First-principles data

HSE06+D3 gives C4H6N2Te3 [P21/c] a density of 3.139 g/cm³, a mean distance to the nearest neighbour of 1.342 Å, a lattice constant a of 10.70 Å, a lattice constant b of 23.54 Å, a lattice constant c of 8.087 Å and a β of the conventional cell of 104.9 °.
PET-OMat-S (machine-learned potential) predicts that Ba2AgAu4Sb3 [P-4m2] has a volume of 26.7 Å³ per atom.